Simulation summary

Compound & Symmetry & System & Functional & Atomic volume [Å³/atom] \\
\hline
TiNbN2 & P4/mmm & -1% uniaxial strain along [100] & rVV10 & 10.5 \\